DFT results

Compound & System & Theory & Remark & Result \\
\hline
homogeneous gas reaction of CrO2Cl2 with CO yielding CrOCl2 and CO2 by transfer of an oxygen atom & - & ωB97X-D3(BJ) & - & change in entropy from reactants to products at 298 K and 1 bar 18.1 J/(mol K); ZPE contribution to the enthalpy of reaction 4.8 kJ/mol \\
gas-phase dissociative ionization e⁻ + VO(OMe)2 → V(OMe)2 + O⁺ + 2 e⁻ & - & r2SCAN-D4//ωB97X-D3(BJ) & not checked against measurements & thermodynamic threshold (T = 0 K) 20.11 eV \\
V_O near the a-SiO2/a-InGaZnO4 interface, model 2 & 1.3 Å into the amorphous InGaZnO4 from interface 2, total charge 0, reaction: the O vacancy + H2 → 2 H on its cations & r2SCAN+rVV10 & one path at one site in one model; an end point may not be fully relaxed; more than one step, with one saddle converged; not checked against measurements & reverse barrier 1.37 eV \\
isolated Ti atom on defective free-standing ML GaS (one V_S, upper face) & - & RPBE on r2SCAN+rVV10 geometries & the same calculation in r2SCAN+rVV10 missed its lab check; a lower state that displaces an atom of the sheet isn't counted & adsorption energy at the most stable site, relative to the isolated atom (positive = bound) 3.95 eV; energy relative to an adatom on the pristine sheet at its deepest site -2.99 eV \\
third transition state in the aqueous cleavage of the Si-N bond of Si(OPO(OH)2)(OH)2-NHSiH3 (a cluster model of nitride in phosphoric acid) by water & 3 further explicit waters, in pure water, associative path; at this point: Si-N breaks & B3LYP-D4/C-PCM & - & r(Si–N_leaving) 2.552 angstrom; unsigned wavenumber of the imaginary mode 120 1/cm \\
amorphous In-Ga-Zn-O (In:Ga:Zn = 3:1:1) & O vacancy (charge +1; the missing O was bonded to 2 In and 2 Zn; nearest metals Zn at 1.7 Å, In at 2.1 Å, Zn at 2.3 Å, In at 2.4 Å and In at 3.8 Å) & HSE06 & not checked against measurements; a learned potential made the glass; it may ionize in a larger cell & energy above the average of the two neighbouring charge states (positive values indicate a form that is never stable) 0.39 eV \\
AlN(10-10) terminated by Al–NH2 and N–H groups (one per surface Al and N, respectively) & reaction N-AlMe2* + N → N-AlMe(CH2)* + NH (hydrogen abstraction by a radical; following N-H* + AlMe3 → N-AlMe2* + CH4; the grafted Al is bonded to one N and one NH2 of the surface), 0.93 nm² surface cell & RPBE//r2SCAN+rVV10 & not checked against measurements & E(TS) − E(adsorbed reactants) 0.61 eV; E(TS) − E(separated reactants) 0.63 eV; back-reaction barrier from the surface-bound products 0.11 eV; largest energy rise from any state to any later state along the reaction coordinate, including product desorption 0.63 eV \\
amorphous In-Ga-O with In:Ga = 1:5 & In atom (neighbours O at 2.04, 2.08, 2.10, 2.18 and 2.19 Å; nearest metal Ga at 2.99 Å; 4.67 Å from the defect) at an O vacancy holding one H (charge 0; as H on metal; the missing O was bonded to 1 In and 2 Ga; nearest metals Ga at 1.8 Å, Ga at 2.0 Å, In at 2.1 Å, Ga at 3.6 Å and Ga at 3.6 Å) & r²SCAN & a learned potential made the glass; it may ionize in a larger cell; this form is never the stable one in HSE06 & spin-up minus spin-down s-electron count in the atomic PAW sphere 0.007 electrons; on-site p spin magnetisation within the PAW radius 0.000 electrons; d-projected spin population within the atomic PAW sphere 0.000 electrons \\
gaseous TaO2(OH)⁻ & doublet, anion of: hydroxodioxotantalum & ωB97X-D3(BJ) & - & shortest center-to-ligand Ta-O distance 1.773 angstrom; longest Ta–O distance from the central atom to a ligand 1.986 angstrom; smallest ∠(O–Ta–O) 114 °; θ_max(O–Ta–O) 115 ° \\
amorphous phosphosilicate with a 1:8 phosphorus-to-silicon atom ratio (represented by Si32P4O74) & reaction P-O + NH3 → P-NH2 + H-O of one molecule with one P-O bond, single reaction site picked for a low TS: breaking bond 1.59 Å, first shell of attacked P 4 O, first shell of leaving O 2 P, angle at leaving atom 132° & rev-vdW-DF2 on r2SCAN+rVV10 geometries & the same calculation in r2SCAN+rVV10 missed its lab check on reaction energies; the glass is a bond-switching model & product-state energy with the free molecule plus empty glass as the zero of energy (negative = more stable) 0.00 eV \\
pseudomorphic Ru on Nb(110) & - & rev-vdW-DF2 & the same calculation in r2SCAN+rVV10 missed its lab check on wetting & differential formation energy per atom of monolayer 1, unstrained bulk metal reference (wetting if negative) 0.11 eV; formation energy per atom of monolayer 2 relative to the unstrained bulk metal 0.74 eV; formation energy per atom of monolayer 3 relative to the unstrained bulk metal 0.40 eV; formation energy of the first monolayer per unit area, from the bulk metal and the bare substrate 0.24 J m⁻²; Eb(1 ML) = (E_slab + N E_atom − EML/slab)/N 7.05 eV; subsurface burial energy of the first monolayer, per atom (negative if burial is favored) -0.12 eV \\
wurtzite AlN with In on 8.33% of the cation sites & (0001) film at 0% biaxial strain, one quasi-random Al44In4N48 cell, uniform polarization reversal through the layered hexagonal structure & HSE06 on r2SCAN+rVV10 geometries & not checked against measurements & barrier height for polarization switching 468.6 meV per formula unit \\